Computed values

a (10-11)-oriented gamma-In2Se3 surface was studied in r2SCAN meta-GGA, where its surface energy per unit area equals 0.3 J/m².

The (101) surface of PbAlO(BO3) [Pnma] was studied in r2SCAN meta-GGA, where its surface energy per unit area equals 0.8 J/m².

The (20-21) surface of CaAl2Ge2 [P-3m1] was studied in r2SCAN meta-GGA, where its surface energy per unit area equals 0.8 J/m².

a (112)-oriented CdIn16Ge7Te32 surface [I-4] was studied in r2SCAN meta-GGA (remark: may be polar), where its surface energy per unit area equals 0.3 J/m².

Within r2SCAN meta-GGA, the (021) surface of α-VIr [Cmmm] is found to have a surface energy per unit area of 2.8 J/m².

The (110) surface of NdCoSi2 [Cmcm] (no spin) was studied in r2SCAN meta-GGA, where its surface energy per unit area equals 1.5 J/m².

Within r2SCAN+rVV10, a (21-31)-oriented Y6MoO12 surface [R-3] is found to have a surface energy per unit area of 1.1 J/m².

Within r2SCAN meta-GGA, a (011)-oriented BaIn2 surface [Imma] is found to have a surface energy per unit area of 0.5 J/m².

a (110)-oriented Ba2HfTiO6 surface [P4mm] was studied in r2SCAN+rVV10, where its surface energy per unit area equals 1.4 J/m².

a (001)-oriented Ag2CdSiTe4 surface [I-4] was studied in r2SCAN+rVV10 (remark: may be polar), where its surface energy per unit area equals 0.5 J/m².

Within r2SCAN meta-GGA, a (120)-oriented YFe4Ge2 surface [Pnnm] is found to have a surface energy per unit area of 1.7 J/m².

a (201)-oriented CuMgInTe3 surface [Cm] was studied in r2SCAN meta-GGA (remark: may be polar), where its surface energy per unit area equals 0.4 J/m².

a (100)-oriented Ga16WTe8Se31 surface [Cm] was studied in r2SCAN meta-GGA (remark: may be polar), where its surface energy per unit area equals 0.2 J/m².

a (210)-oriented PtSbTe surface [P2_13] was studied in r2SCAN+rVV10, where its surface energy per unit area equals 0.8 J/m².

Within r2SCAN meta-GGA, a (001)-oriented Ag8GaAl2 surface [P2_1/m] is found to have a surface energy per unit area of 1.0 J/m².

a (10-17)-oriented LiSmS2 surface [R-3m] was studied in r2SCAN meta-GGA, where its surface energy per unit area equals 0.5 J/m².

Within RPBE, a (111)-oriented fcc Au surface is found to have a surface energy per unit area of 0.5 J/m². Measurements on Au (Fm-3m) find a mean surface energy of 1.37 J/m² (in ultra high vacuum or helium).

Within r2SCAN+rVV10, a (010)-oriented Sm2InTe surface [Cmcm] is found to have a surface energy per unit area of 0.6 J/m².

Within r2SCAN meta-GGA, a (100)-oriented Hf15TcO32 surface [Cm] is found to have a surface energy per unit area of 1.3 J/m².

a (100)-oriented LaDyO3 surface [Pnma] was studied in r2SCAN meta-GGA, where its surface energy per unit area equals 1.1 J/m².

The (11-22) surface of MnBe2 [P63/mmc] was studied in r2SCAN meta-GGA, where its surface energy per unit area equals 2.7 J/m².

The (213) surface of La3In4Ge [I4/mcm] was studied in r2SCAN+rVV10, where its surface energy per unit area equals 1.1 J/m².

Within r2SCAN meta-GGA, a (1-20)-oriented beta-BiTaO4 surface is found to have a surface energy per unit area of 0.8 J/m².

The (010) surface of La9Ni5O19 [Fmm2] was studied in r2SCAN meta-GGA, where its surface energy per unit area equals 1.1 J/m².

The (100) surface of Fe5Co3 [Im-3m] was studied in RPBE, where its surface energy per unit area equals 2.4 J/m².

Within r2SCAN+rVV10, a (001)-oriented PdSnSe2 surface [C2/m] is found to have a surface energy per unit area of 0.3 J/m².

The (10-17) surface of KSbTe2 [R-3m] was studied in r2SCAN meta-GGA, where its surface energy per unit area equals 0.2 J/m².

Within r2SCAN meta-GGA, a (11-24)-oriented SrLaIn surface [P6_3/mmc] is found to have a surface energy per unit area of 0.7 J/m².

Within GGA-PBEsol, a (103)-oriented Co2ZnSi surface [P4/mmm] (spin polarisation off) is found to have a surface energy per unit area of 2.2 J/m².

Within r2SCAN meta-GGA, the (120) surface of ScAlO3 perovskite [Pnma] is found to have a surface energy per unit area of 1.9 J/m².

The (101) surface of L10 CoPt [P4/mmm] was studied in r2SCAN meta-GGA, where its surface energy per unit area equals 1.8 J/m².

a (10-10)-oriented MnPd3Ge2 surface [P-62m] was studied in r2SCAN meta-GGA, where its surface energy per unit area equals 1.4 J/m².